Computed values

Within HSE06 on r2SCAN geometries, an O atom (bonded to 1 In and 2 Ga; 3.23 Å from the defect) (the higher in coupling of 2 such) at an O vacancy (charge 0; the missing O was bonded to 3 Ga; nearest metals Ga at 1.5 Å, Ga at 1.6 Å, Ga at 2.6 Å, In at 3.1 Å and Ga at 3.4 Å) in amorphous In-Ga-O with In:Ga = 1:2 (remark: such values missed their lab check; a learned potential made the glass) is found to have a ¹⁷O quadrupolar coupling constant C_Q of 6.67 MHz.
The (Li_Al–Ca_Al) defect complex in 2H-AlN (charge 0, spin 1/2, about C1 symmetry, nucleus: N with 1 N at 1.39 Å, 2 Al at 1.99 to 2.01 Å, 1 Li at 2.04 Å and 1 Ca at 2.48 Å, with the most spin) was studied in HSE06, where its a_iso(¹⁴N) equals 17.4 MHz, its ¹⁴N anisotropic hyperfine constant b (A∥ = a + 2b) equals 21.5 MHz, its Voronoi spin population of the atom equals 0.407 electrons, its s-orbital spin population in the atom's PAW sphere equals 0.011 electrons and its integrated p spin density inside the atomic PAW sphere equals 0.274 electrons.
Within r²SCAN, an O atom (bonded to 3 Ga; 3.15 Å from the defect) at an O vacancy with one H 2.6 Å away (charge -1; as H on metal; the missing O was bonded to 4 Ga; the metals nearest to the vacant site are Ga at 1.5 Å, Ga at 1.8 Å, Ga at 2.3 Å, Ga at 2.3 Å and Ga at 3.3 Å) in a-Ga₂O₃ (remark: not checked against measurements; a learned potential made the glass; metals trap two of the electrons; without the cell's charged background, about 0.2 eV higher per unit of positive charge; with the core hole its sign may differ) is found to have an O 1s binding energy shift without final-state effects, relative to the O average in the defect-free film of -0.20 eV and an O 1s binding energy shift in the initial-state approximation, relative to the same atom without the defect of -0.10 eV.
SiHI₂ coadsorbed with a pre-existing CH₃ adlayer (10.3 per nm²) on Si-terminated C54-TiSi₂(111) (slab area 1.36 × 10⁻¹⁴ cm² per cell) was studied in rev-vdW-DF2 (remark: the surface itself rearranges; includes a transfer of charge that depends on the cell, and is probably overstated; the layer has a lower arrangement that the search missed; may include a further rebuilding of the surface), where its longest I–Si bond in the adsorbed species equals 2.62 angstrom and its Si–H bond length in the adsorbate equals 1.52 angstrom.
Within r²SCAN, an isolated 3.1 nm thick (110) slab of AlPt [P2₁3, no. 198] (54-atomic-layer slab, both surfaces Al-terminated and cut 0.65 Å above the next Al/Pt layer, T = 300 K, transport along [001], projected onto atomic spheres) is found to have a G_surf/G_total (ballistic, surface states having over 75% of their weight within 5 Å of the surface) of 11 %.
Within RPBE on r2SCAN geometries, diffusion of interstitial gallium in CoSi₂ [Fm3̄m, no. 225] (remark: not checked against measurements; a lower, disordered structure isn't counted) is found to have an in-plane migration barrier, (010) plane of 2.64 eV, an Em (3D) of 2.73 eV and a transition-state solution energy of Ga, highest saddle, vs. elemental bulk Ga of 4.36 eV.
The (Hᵢ–Zn_Al) defect complex in alpha-Al₂O₃ [R3̄c, no. 167] (minimum-energy configuration at every charge state) was studied in HSEsol (remark: not checked against measurements), where its lowest eigenvalue of the elastic dipole tensor in charge state 0 (positive for lattice expansion) equals 6.7 eV, its P2 (q = 0), elastic dipole tensor eigenvalue with P1 ≤ P2 ≤ P3 (positive for expansion) equals 12.4 eV and its maximum eigenvalue of the elastic dipole tensor Pij for q = 0 (positive = expansive) equals 15.5 eV.
Within TASK on r2SCAN geometries, the F-43m phase of AlAs with C-for-As substitution at 6.25% of the As positions (doping level 1.4×10²¹ cm⁻³) (periodic dopants in charge state q = 0, undoped lattice parameters from r2SCAN, w/o SOC) (remark: the same calculation in HSE06 missed its lab check) is found to have a calculated ΔEg (undoped host, same hole density, jellium background) of 0.056 eV, a Drude effective mass of the pure host with as many valence-band holes on a homogeneous negative background of 0.579 mₑ and an unscreened plasma energy of the pristine host with as many holes and a uniform compensating background charge of 1.80 eV.
Within LDA, O-deficient orthorhombic Pca2_1 Hf₀.₅Zr₀.₅O₂ with uncompensated vacancies on 3.12% of the O sites ((111) epitaxial film, biaxial strain of 0%, alloy modelled by one Hf₁₆Zr₁₆O₆₂ SQS, spatially uniform switching where the spacer layers turn polar and the polar layers turn into spacers) (remark: not checked against measurements) is found to have a switching barrier Eb of 61.4 meV per formula unit, an energy difference between the reversed and initial states at fixed dopant positions of 13.8 meV per formula unit and a ferroelectric polarization Ps along c, half of the total reversal 2P_s of 57.9 μC/cm2.
Within r²SCAN, an O atom (bonded to 4 Zn; 2.50 Å from the defect) at an O vacancy (charge +2; the missing O was bonded to 4 Zn; nearest metals Zn at 1.6 Å, Zn at 1.9 Å, Zn at 2.2 Å, Zn at 2.5 Å and Zn at 3.1 Å) in amorphous Ga-Zn-O with Ga:Zn = 1:5 (remark: not checked against measurements; a learned potential made the glass; includes a lasting rearrangement of the glass; without the cell's charged background, about 0.2 eV higher per unit of positive charge; with the core hole its sign may differ) is found to have an O 1s binding energy shift without final-state effects, relative to the O average in the defect-free film of 0.28 eV and an O 1s binding energy shift in the initial-state approximation, relative to the same atom without the defect of 0.28 eV.
Within HSE06, the (Oᵢ–Au_Si) defect complex in diamond cubic Si [Fd3̄m, no. 227] (total spin moment of 1 μB in the 0 charge state and 0 μB in the -1 charge state) (remark: such values missed their lab check) is found to have a Franck–Condon energy EFC in final charge state 0, from the ground-state geometry of initial charge state -1 of 0.13 eV, a S (q = 0, from the q = -1 geometry) of 7.2, an effective vibrational quantum ħΩ at charge 0 along the generalized coordinate Q between charge states 0 and -1 of 18 meV, a Franck–Condon energy EFC in final charge state -1, from the ground-state geometry of initial charge state 0 of 0.13 eV, a S (q = -1, from the q = 0 geometry) of 7.0 and an effective vibrational quantum ħΩ at charge -1 along the generalized coordinate Q between charge states 0 and -1 of 18 meV.
H(ads) on Rh(111) predosed with I to 5.0 atoms per nm² (slab area 1.01 × 10⁻¹⁴ cm² per cell) was studied in r2SCAN+rVV10//rev-vdW-DF2 (remark: the same calculation in rev-vdW-DF2 missed its lab check on clean surfaces; the slab's lower magnetic state isn't used), where its formation energy with H₂(g) as the reference state equals -0.45 eV and its adsorption energy relative to that on the clean surface (positive = destabilized) equals 0.18 eV.